Compound & Symmetry & Case & Functional & Remark & Result \\
\hline
epsilon-Ti2N & P42/mnm & - & TM & - & DOS within ~0.4 eV of EF 0.496 states/eV per atom \\
orthorhombic La2Au4ZnCd3 & C222 & - & PBEsol & - & DOS within ~0.4 eV of EF 0.513 states/eV per atom; max. Γ phonon freq. (computed cell) 170.2 1/cm; mixing enthalpy with respect to I4/mmm LaAu2Zn2 and I4/mmm LaAu2Cd2 6.513 meV per atom \\
monoclinic Y6Si3Te2S & C2/m & - & TM & - & DOS within ~0.4 eV of EF 0.300 states/eV per atom \\
orthorhombic Mo2Ru2CoIrSi6 & Fmm2 & +2.4% shear strain between [010] and [001] & HSE06 & - & DOS within ~0.4 eV of EF 0.324 states/eV per atom; strain-induced change in total energy 0.938 meV per atom; shear stress τ 0.910 GPa \\
Ti8PbGe3 & Imm2 & at 2.5 GPa & TM & - & DOS within ~0.4 eV of EF 0.798 states/eV per atom \\
monoclinic V6C5 & C2/m & on the lattice of Nb6C5 & r2SCAN+SOC & - & DOS within ~0.4 eV of EF 0.645 states/eV per atom \\
Co4NiPd3Si4 & I-42m & on the lattice of Pt4NiPd3Si4 & LDA & - & DOS within ~0.4 eV of EF 1.088 states/eV per atom; spin polarisation near the Fermi level -40.72 %; largest atomic spin magnetic moment 0.520 Bohr magnetons \\
tetragonal V2Ni4Al3Ga3 & I4/mmm & - & PBEsol & - & DOS within ~0.4 eV of EF 0.522 states/eV per atom \\
AlPd3 & R-3m & - & PBEsol+SOC & - & DOS within ~0.4 eV of EF 0.743 states/eV per atom \\
Ag2TiInO4 & C2/m & - & N12 & not the ground state & DOS within ~0.4 eV of EF 0.454 states/eV per atom; largest atomic spin magnetic moment 0.170 Bohr magnetons \\
monoclinic Pd2InF8 & C2/m & -1% uniaxial strain along [010] & rMS-RPBEl & - & DOS within ~0.4 eV of EF 0.225 states/eV per atom \\
orthorhombic Ba2Br5 & Ibam & -0.75% biaxial strain in the (001) plane & HSE12s & - & DOS within ~0.4 eV of EF 0.173 states/eV per atom; strain-induced change in total energy 0.617 meV per atom; average of the two in-plane principal stresses (tension taken as positive) -0.411 GPa \\
In4Sn3Pb & C222 & - & HISS & - & DOS within ~0.4 eV of EF 0.425 states/eV per atom; mixing enthalpy with respect to I41/amd InSn and I41/amd InPb 1.582 meV per atom \\
tetragonal Sc3RhZn2 & P4/mmm & - & r2SCAN+D3(BJ) & - & DOS within ~0.4 eV of EF 0.612 states/eV per atom \\
SnGeC4 & P3m1 & - & HSE06 & - & DOS within ~0.4 eV of EF 0.134 states/eV per atom \\
monoclinic Ag2P2O7 & C2/m & +3.38% shear strain between [001] and [010] & PBEsol & - & DOS within ~0.4 eV of EF 0.305 states/eV per atom; strain-induced change in total energy 1.821 meV per atom; shear stress τ 1.332 GPa \\